First-principles data

According to PET-OMat-S (machine-learned potential), CoGe₄Ni₃ in Pm, No. 6 (biaxial ε∥ = -2.4%, (001) plane) has an energy relative to the unstrained cell of 10.52 meV/atom and a mean in-plane stress, positive in tension of -5.074 GPa.

At the EAM (force field) level, alpha-zirconium in P6₃/mmc, No. 194 (+2% strain along [11-20], no Poisson relaxation) shows an energy relative to the unstrained cell of 4.340 meV/atom and a uniaxial stress, positive in tension of 3.046 GPa.

At the PET-OMAD-S (machine-learned potential) level, ordered Hf₀.₂₅Zr₀.₂₅Ti₀.₅O₂ in Cm, No. 8 (uniaxially strained by -2% along [010]) shows an energy relative to the unstrained cell of 3.421 meV/atom and a uniaxial stress, positive in tension of -4.154 GPa.

According to PBE, ordered ZnS₀.₂₅Se₀.₅Te₀.₂₅ in I-4, No. 82 (uniaxially strained by +0.75% along [100]) has an energy relative to the unstrained cell of 0.177 meV/atom and a uniaxial stress, positive in tension of 0.355 GPa.

According to PET-MAD-S 1.6 (machine-learned potential), Ta₅W₃ in P2/m, No. 10 (shear strain of +3% between the [001] and [010] directions) has an energy relative to the unstrained cell of 2.278 meV/atom and a shear stress of 1.464 GPa.

According to r2SCAN, half-Heusler ScNiBi in F-43m (-2.4% biaxial strain in the (001) plane) has an energy relative to the unstrained cell of 16.28 meV/atom and a mean in-plane stress, positive in tension of -5.561 GPa.

At the r2SCAN level, AuInO₂ in R-3m, No. 166 (-3% strain along [11-20], no Poisson relaxation) shows an energy relative to the unstrained cell of 8.547 meV/atom and a uniaxial stress, positive in tension of -6.021 GPa.

According to PET-OMat-S (machine-learned potential), Co2Pd2Mn in R3m (+1.2% biaxial strain in the (0001) plane) has an energy relative to the unstrained cell of 2.917 meV/atom and a mean in-plane stress, positive in tension of 2.945 GPa.

At the SevenNet-0 (machine-learned potential) level, B₂NSb in P3m1, No. 156 (biaxial ε∥ = -1%, (0001) plane) (remark: doubtful: it relaxed to a cell whose proportions differ from the given one's by over 8%) shows an energy relative to the unstrained cell of 2.008 meV/atom and a mean in-plane stress, positive in tension of -2.842 GPa.

According to PET-OMAD-S (machine-learned potential), an ultrathin sheet of tin(II) oxide (uniaxial ε = +1.2% along the shortest lattice translation) has an energy relative to the unstrained cell of -0.013 meV/atom and a uniaxial stress, positive in tension of -0.013 N/m.

At the LDA level, herzenbergite (stannous sulfide) (biaxial ε∥ = -1.2%, (100) plane) shows an energy relative to the unstrained cell of 2.142 meV/atom and a mean in-plane stress, positive in tension of -1.284 GPa.

According to PBEsol, SiGeO4 in I41md (-2% uniaxial strain along [001]) has an energy relative to the unstrained cell of 5.757 meV/atom and a uniaxial stress, positive in tension of -10.85 GPa.